{"compound": "Ni₉Ga₂Te", "space_group": "P4/mmm", "method": "r2SCAN", "d ln μ/d ln V of the magnetic moment μ": 3.40, "incompressibility K [GPa]": 189}